DFT results

antipolar orthorhombic (Pbca) ZrO2 with Gd on 12.5% of the cation sites and compensating vacancies on 3.12% of the O sites, clamped to the polar phase's (001) plane at 0% biaxial strain, in its own lowest orientation, one quasi-random Zr28Gd4O62 cell by HSE06 on r2SCAN+rVV10 geometries (remark: not checked against measurements; 4f levels left out) → calculated band gap (counting any defect levels) 5.19 eV
180° domain wall of (100) orientation in ZrO2 in its polar orthorhombic Pca2_1 structure, unflipped tetragonal pattern, in-register polar layers, under -3% (a) and 0% (b) strain orthogonal to the polar axis by r2SCAN+rVV10 (remark: not checked against measurements) → calculated band gap (of a single domain, on the supercell's k-mesh) 4.42 eV, calculated band gap (with the walls, on the supercell's k-mesh) 4.22 eV, valence band maximum relative to that of a single domain 0.05 eV, ΔE_CBM (vs. single domain) -0.16 eV
rock-salt MgO with 12 Be for Mg in 16 formula units, lowest arrangement found, stress-free, space group C2/m by HSE06 on r2SCAN+rVV10 geometries (remark: not checked against measurements; the rock-salt cell is probably only metastable; the structure is a saddle, not a minimum) → calculated band gap 7.62 eV
PbTiO3 with the perovskite structure, (110) epitaxial film at a biaxial misfit strain of 0%, P1 phase by DD-PBE0 on r2SCAN+rVV10 geometries (remark: not checked against measurements) → calculated band gap 2.79 eV
polar orthorhombic (Pca21) HfO2 with Sc on 12.5% of the cation sites and compensating vacancies on 3.12% of the O sites, (111) film at 0% biaxial strain, one quasi-random Hf28Sc4O62 cell, lowest unconstrained path found for polarization reversal in 32 formula units by HSE06 on r2SCAN+rVV10 geometries → calculated band gap (at the transition state) 5.90 eV
antipolar Pbca-Hf0.25Zr0.75O2 with 6.25% of the host cations replaced by silicon, 0 GPa, Zr23Hf7Si2O64 quasirandom supercell, single configuration by HSE06 on r2SCAN+rVV10 geometries (remark: not checked against measurements) → calculated band gap (counting any defect levels) 5.18 eV
layered hexagonal (held flat) GaN with Mg on 12.5% of the cation sites and Ge on 12.5% of the cation sites, stress-free, one quasi-random Ga36Mg6Ge6N48 cell by LDA (remark: the same calculation in HSE06 missed its lab check) → calculated band gap (counting any defect levels) 1.30 eV
layered hexagonal (held flat) AlN with Li on 16.7% of the cation sites and P on 16.7% of the cation sites, stress-free, one quasi-random Al32Li8P8N48 cell by HSE06 on r2SCAN+rVV10 geometries (remark: this method missed its lab check) → calculated band gap (counting any defect levels) 1.68 eV